Calculated properties

Compound	Space group	Theory	Result
strontium plutonium ruthenium oxide (SrPuRuO6)	#163	r2SCAN meta-GGA	DOS effective mass md* of the conduction band 12 m_0; conduction band effective density of states Nc at room temperature 1.1e+21 per cm³; spacing of the two lowest conduction bands in the spin channel of the CBM 0.01 eV; mh 27 m_0; hole DOS effective mass 16 m_0; effective valence band density of states (300 K) 1.7e+21 per cm³
Sc-Pt-Ga compound Sc2Pt5Ga	#55	r2SCAN meta-GGA	⟨ε2^inter⟩ (800–2500 nm) 24